Q: What does vdW-DF3-opt2 give for LaRhP (I4$_{1}$md)?
A: The density of states within about 0.2 eV of the Fermi energy is 0.551 states/eV per atom.

Q: What does PBEsol give for Ti$_{6}$InSn (Pm-3)?
A: The density of states within about 0.2 eV of the Fermi energy is 1.511 states/eV per atom.

Q: What does PBEsol+SOC give for VSn2Se6 (C2/m) (+2% uniaxial strain along [010])?
A: The density of states within about 0.2 eV of the Fermi energy is 0.566 states/eV per atom, the maximum local spin moment is 1.264 μB and the maximum on-site orbital magnetic moment (absolute value) is 0.047 μB.

Q: What does rMS-RPBEl give for HfTiSe$_{2}$Te$_{2}$ (P-3m1) (remark: doubtful)?
A: The density of states within about 0.2 eV of the Fermi energy is 0.431 states/eV per atom.

Q: What does r²SCAN give for Ca$_{2}$Au$_{5}$Al$_{2}$ (P4/mmm) (remark: doubtful)?
A: The density of states within about 0.2 eV of the Fermi energy is 0.419 states/eV per atom.

Q: What does MS0 give for CuV$_{2}$S$_{6}$ (C2/m) (remark: doubtful)?
A: The density of states within about 0.2 eV of the Fermi energy is 0.416 states/eV per atom.

Task: estimate the PBEsol result for Y2Ni3MnGe4 (P-4m2).
Answer: density of states within about 0.2 eV of the Fermi energy 0.541 states/eV per atom and maximum local spin moment 2.506 μB

Q: What does r²SCAN+SOC give for Au$_{4}$Ag$_{4}$Ge (I4/mmm) (at the lattice parameters of Au$_{4}$Ag$_{4}$Sn)?
A: The density of states within about 0.2 eV of the Fermi energy is 0.293 states/eV per atom.

Task: estimate the LDA result for Fe3Cu (P4/mmm) (on the lattice of Fe3Ir).
Answer: density of states within about 0.2 eV of the Fermi energy 0.830 states/eV per atom, mean carrier speed at the Fermi energy 2.385 10⁵ m/s, near-E$_{F}$ spin polarization -44.75 % and maximum local spin moment 2.580 μB

Task: estimate the MS0 result for IrO$_{3}$ (R-3c).
Answer: density of states within about 0.2 eV of the Fermi energy 0.434 states/eV per atom

Task: estimate the WC result for Ti$_{3}$Mo$_{4}$ (I4/mmm) ((001) in-plane biaxial strain of +1.6%).
Answer: density of states within about 0.2 eV of the Fermi energy 1.123 states/eV per atom

Q: What does HSE06 give for YCu$_{4}$Al$_{2}$ (I4/mmm) ((001) in-plane biaxial strain of -3.6%)?
A: The density of states within about 0.2 eV of the Fermi energy is 0.282 states/eV per atom.